{"formula": "Pa4Re7Ge6", "sg": "Im-3m", "xc": "r2SCAN", "bulk modulus [GPa]": 207}